Calculated properties

At the DFT (PBEsol) level, tetragonal CaYPt2 (space group P4/mmm) shows a bulk modulus of 90 GPa. At the r2SCAN meta-GGA level, rhombohedral Ge3Si2 (space group R-3m) (+4.5% equibiaxial strain in (0001), other strain components zero) shows a softest optical mode frequency at q = 0 (negative if unstable) of 55.65 cm-1.